Computed values

crystal & space group & case & functional & remark & result \\
\hline
CdSn4S5 & R-3m & - & HSE06 & - & theoretical energy gap 0.20 eV \\
HfNbAg & P4/nmm & - & r2SCAN & - & ρλ figure of merit for c-axis transport 18.77 10⁻¹⁶ Ω m² \\
monoclinic Mo$_{4}$S$_{5}$Se$_{3}$ & Cm, #8 & - & LDA & doubtful: it includes the strain energy of another functional's geometry & formation energy -1.06 eV atom⁻¹ \\
tetragonal CVZr & I$\bar{4}$2d, #122 & - & r2SCAN+SOC & - & formation energy -0.49 eV atom⁻¹ \\
rhombohedral Bi$_{2}$Ga$_{7}$P$_{3}$Sb$_{2}$ & R3m, #160 & - & PET-OMat-S (machine-learned potential) & - & VRH shear modulus G 26.73 GPa; VRH Young's modulus 67.86 GPa; elastic stiffness c11 86.25 GPa; elastic stiffness c12 30.92 GPa; elastic stiffness c13 27.22 GPa; elastic stiffness c33 98.65 GPa \\
monoclinic In$_{2}$N$_{4}$ZnZr & Pm, #6 & - & PBEsol & - & bulk modulus K 139 GPa \\
monoclinic Mo$_{2}$O$_{8}$Zr & C2/c, #15 & +2% uniaxial strain along [100] & GW (G0W0 from r2SCAN) & - & theoretical energy gap 4.57 eV \\
Mg3Y3PdSi2 & P-62m & - & PBEsol & - & ρ(300 K) 44.9 micro-ohm cm \\